Calculated properties

OFR2 gives half-Heusler TiPdGe an electron effective mass of 1.22 mₑ.
r2SCAN+D3(BJ) predicts that C<sub>7</sub>H<sub>5</sub>Br<sub>2</sub>NO<sub>2</sub> (space group #2) has a first-shell O bond distance (max.) of 1.002 Å.
PBEsol predicts that LiFeBr<sub>2</sub>I<sub>2</sub> (space group #5) ((001)-plane biaxial strain: -0.75%) has a largest local magnetic moment (spin contribution) of 3.566 μB, a strain energy per atom of 0.186 meV/atom and a mean in-plane stress σ<sub>∥</sub> (positive = tensile) of -0.121 GPa.
LDA predicts that In<sub>2</sub>HfBr<sub>5</sub>I (space group #107) has a harmonic average of the effective mass of holes over crystal directions of 0.812 mₑ.
PBEsol gives Lu2RuIr (space group Fm-3m) a mean atomic volume of 17.9 Å³/atom.
optPBE-vdW gives VCo4Ga3 (space group Cmcm) a net magnetization of 0.25 Bohr magnetons per atom.
PBEsol predicts that BaAu<sub>2</sub>VSe<sub>4</sub> (space group #23) (magnetic moments reversed on every other (110) plane) has a net magnetization of 0.00 Bohr magnetons per atom.
PBEsol predicts that Ag2Co2TiSe6 (space group P-31m) has a formation energy from the elements of -0.38 eV per atom.